Q: What does r2SCAN give for Sc8Ga2Si [C2/m]?
A: The spontaneous magnetization is 0.11 T and the P(EF) is 16 %.

Q: What does r2SCAN+rVV10 give for CuMg5Cl12 [C2/m, #12]?
A: The spontaneous magnetization is 0.030 T.

Q: What does r2SCAN give for NiRh4ZnGa2 [P4/mmm, #123]?
A: The spontaneous magnetization is 0.25 T and the P(EF) is -43 %.

Task: estimate the r2SCAN+U result for Li2USnCl8 [P-1, #2].
Answer: spontaneous magnetization 0.068 T

Q: What does r2SCAN give for ZrNbFe4 [P-3m1, #164]?
A: The spontaneous magnetization is 1.10 T and the P(EF) is 30 %.

Q: What does r2SCAN give for Cs2Cu2P6O18·8H2O [P-1, #2]?
A: The spontaneous magnetization is 0.039 T.

Task: estimate the r2SCAN+U result for SrCe2O4 [Pnma].
Answer: spontaneous magnetization 0.20 T

Q: What does r2SCAN give for Na3Ba2NpO6 [C2/m, #12]?
A: The spontaneous magnetization is 0.11 T.